compound, system, theory, ²⁵Mg quadrupolar coupling constant CQ [MHz], net spin within the atom's Voronoi cell [electrons]
MgO (magnesium oxide), "V(O)–N(O) center, charge 0, spin 1/2, about C2v symmetry, nucleus: Mg with 5 O at 2.02 to 2.10 Å, 3.12 Å from the atom with the most spin, mean of 2 alike", r²SCAN on HSE06 geometries, 5.77, 0.122